First-principles data

According to GGA-PBEsol, In4Al2P5As (Pmm2) (remark: doubtful) has a static dielectric constant of 13.
At the GGA-PBE level, Ba$_2$HfO$_6$Zr (P4/mmm, #123) shows a static dielectric constant of 58.
At the r2SCAN meta-GGA level, marcasite-type OsP$_2$ (Pnnm, #58) (+0.8% uniaxial strain along [010]) (remark: doubtful) shows a static dielectric constant of 27.
At the GGA-PBEsol level, CdSSeZn (Pmc2$_1$, #26) (remark: doubtful) shows a static dielectric constant of 10.
According to GGA-PBE, InGaAlP3 (Imm2) (+1% biaxial strain in the (001) plane) has a static dielectric constant of 13.
As measured, unstrained CSi (4H, P63mc) has a static permittivity of 10 (300 K). At the GGA-PBEsol level, 4H-CSi (P6$_3$mc, #186) (+2.4% uniaxial strain along [1-100], other dimensions held) shows a static dielectric constant of 11.
According to GGA-PBEsol, CuLaOSe (P4/nmm, #129) (+1% biaxial strain in the (001) plane) has a static dielectric constant of 21.
According to DFT-LDA, Bi$_2$O$_6$PbSn (R3, #146) has a static dielectric constant of 35.